Simulation summary

CrCp2 adsorbed on α-cristobalite SiO2(101) with 4.9 single silanols per nm², molecular adsorbate, areal density 0.61 nm⁻²; r2SCAN+rVV10 (remark: this method missed its lab check); adsorption energy (negative if bound) -0.74 eV